DFT results

| Formula | Space group | Theory | Intrinsic electrical conductivity divided by the relaxation time at 600 K [×10¹⁸ per Ω m s] | Intrinsic electrical conductivity divided by the relaxation time at 900 K [×10¹⁸ per Ω m s] |
|---|---|---|---|---|
| stannite Cu2CdSnS4 | I-42m | HSE06 with spin–orbit coupling | 0.00013 | 0.0081 |